First-principles data

Crystal & Space group & Method & D(E) averaged from about 0.4 eV below to about 0.4 eV above EF [states/eV per atom] \\
\hline
Sr2Rh4GeSb3 & #115 & DFT-HSE06 & 0.478 \\